Calculated properties

r2SCAN predicts that Mn5AlB6 in Pmmm has a density of 5.75 g/cm³, an energy above competing phases of 30 meV/atom, a cohesive energy of 5.12 eV/atom and a states at Fermi level of 0.38 per eV per atom. r²SCAN0 predicts that Sr16CuZr7O32 in P2/m has a density of 5.20 g/cm³ and an energy above competing phases of 50 meV/atom. r²SCAN+rVV10 gives SrPd₃O₄ in Pm3̄n, #223 a density of 7.91 g/cm³, an energy above competing phases of -98 meV/atom and a cohesive energy of 4.68 eV/atom. r2SCAN gives Ti₄Mo₃Co in R3̄m, #166 a density of 7.43 g/cm³, an energy above competing phases of 98 meV/atom, a cohesive energy of 5.14 eV/atom and a states at Fermi level of 1.12 per eV per atom. r²SCAN+rVV10 gives Y₃Ge₄Br in Pmmn, #59 a density of 5.93 g/cm³, an energy above competing phases of 66 meV/atom, a cohesive energy of 4.85 eV/atom and a states at Fermi level of 0.32 per eV per atom. r²SCAN+rVV10 gives Fe₈Sn₃Se₁₉ in P2₁/c, #14 (treated as non-magnetic) a density of 6.91 g/cm³, a cohesive energy of 3.70 eV/atom and a states at Fermi level of 0.005 per eV per atom. r2SCAN predicts that Ca₃Ni₂₀Ge₆ in Fm3̄m, #225 has a density of 7.47 g/cm³, a cohesive energy of 4.36 eV/atom and a states at Fermi level of 0.637 per eV per atom. r2SCAN predicts that PdBiSb in P2₁3, #198 has a density of 9.86 g/cm³, a cohesive energy of 3.22 eV/atom and a states at Fermi level of 0.34 per eV per atom. r2SCAN predicts that β-K2SO4-type Tl₂SeO₄ has a density of 6.93 g/cm³, an energy above competing phases of -54 meV/atom and a cohesive energy of 3.47 eV/atom. Measurements on it find a density of 6.875 g/cm³. r2SCAN predicts that MgTi(BO₃)₂ in R3̄, #148 has a density of 3.47 g/cm³, an energy above competing phases of 13 meV/atom and a cohesive energy of 6.48 eV/atom. r2SCAN predicts that MnNi₂Ag₃ in Fd3̄m, #227 has a density of 9.46 g/cm³, an energy above competing phases of 163 meV/atom, a cohesive energy of 3.48 eV/atom and a states at Fermi level of 0.36 per eV per atom. r²SCAN+rVV10 gives BeHfTe in P4/nmm, #129 a density of 8.17 g/cm³, a cohesive energy of 4.42 eV/atom and a states at Fermi level of 0.576 per eV per atom. r²SCAN+rVV10 gives Bi₃Cu₄O₄S₄ in I4/mmm, #139 a density of 7.19 g/cm³, an energy above competing phases of 103 meV/atom, a cohesive energy of 3.91 eV/atom and a states at Fermi level of 0.63 per eV per atom. r2SCAN gives Ni8Zn3Si13 in R-3 a density of 5.43 g/cm³, an energy above competing phases of 11 meV/atom, a cohesive energy of 4.62 eV/atom and a states at Fermi level of 0.26 per eV per atom. r2SCAN gives Ac2BiO2 in I4/mmm a density of 8.84 g/cm³, an energy above competing phases of -106 meV/atom, a cohesive energy of 5.89 eV/atom and a states at Fermi level of 0.17 per eV per atom. r2SCAN predicts that MgZnO₂ in Cm, #8 has a density of 4.28 g/cm³ and a cohesive energy of 4.47 eV/atom. r2SCAN predicts that LiTb4Ni in P4/mcc has a density of 7.36 g/cm³ and a states at Fermi level of 1.13 per eV per atom. r2SCAN gives pyrite-type ZnO₂ a density of 5.59 g/cm³, an energy above competing phases of 213 meV/atom and a cohesive energy of 3.27 eV/atom. When it is measured, the density is 5.6 g/cm³ (cubic, X-ray density, Z = 4). r2SCAN gives LuNi₄Sn in F4̄3m, #216 a density of 10.56 g/cm³, a cohesive energy of 4.73 eV/atom and a states at Fermi level of 0.695 per eV per atom. r2SCAN gives CsPt₅SnTe₂ in P4/mmm, #123 a density of 11.80 g/cm³, an energy above competing phases of 85 meV/atom, a cohesive energy of 4.57 eV/atom and a states at Fermi level of 0.46 per eV per atom. r2SCAN gives Os₂VAl in Fm3̄m, #225 a density of 14.12 g/cm³, an energy above competing phases of -96 meV/atom, a cohesive energy of 6.70 eV/atom and a states at Fermi level of 0.16 per eV per atom. r²SCAN+rVV10 predicts that La27BiAs26 in Pm-3m has a density of 6.96 g/cm³, an energy above competing phases of 384 meV/atom, a cohesive energy of 5.07 eV/atom and a states at Fermi level of 0.28 per eV per atom. r2SCAN predicts that CaLaGe₃ in Fmmm, #69 has a density of 5.08 g/cm³, an energy above competing phases of 18 meV/atom, a cohesive energy of 4.28 eV/atom and a states at Fermi level of 0.16 per eV per atom. r2SCAN gives Ag₉Au₂Sb in C2/m, #12 a density of 11.40 g/cm³, an energy above competing phases of 65 meV/atom, a cohesive energy of 2.91 eV/atom and a states at Fermi level of 0.27 per eV per atom. r2SCAN predicts that ThMgCu in P6̄2m, #189 has a density of 8.01 g/cm³, an energy above competing phases of -4 meV/atom, a cohesive energy of 3.95 eV/atom and a states at Fermi level of 0.86 per eV per atom. r2SCAN predicts that Sr2La3Ge3 in P63/mcm has a density of 5.33 g/cm³, an energy above competing phases of 50 meV/atom and a states at Fermi level of 0.04 per eV per atom. r²SCAN+rVV10 gives Ba₃La₅Ga₁₂ in P6̄m2, #187 a density of 5.71 g/cm³ and a cohesive energy of 3.91 eV/atom. r2SCAN gives Ni₂Pd₆CuAu₃Al₆ in Cm, #8 a density of 10.24 g/cm³, an energy above competing phases of 35 meV/atom, a cohesive energy of 4.48 eV/atom and a states at Fermi level of 0.34 per eV per atom. r2SCAN gives Y₂GaHf₃N₃ in Cmcm, #63 a density of 9.73 g/cm³, an energy above competing phases of -6 meV/atom, a cohesive energy of 6.46 eV/atom and a states at Fermi level of 0.27 per eV per atom. r2SCAN predicts that AgBi₂O₆ in C2/m, #12 has a density of 8.15 g/cm³, an energy above competing phases of 157 meV/atom and a cohesive energy of 3.33 eV/atom. r2SCAN predicts that V5O9 in C2/m has a density of 4.33 g/cm³, an energy above competing phases of 149 meV/atom and a cohesive energy of 6.02 eV/atom. r2SCAN gives LuCo₂P₂ in I4/mmm, #139 a density of 8.89 g/cm³, an energy above competing phases of 7 meV/atom, a cohesive energy of 5.09 eV/atom and a states at Fermi level of 0.29 per eV per atom.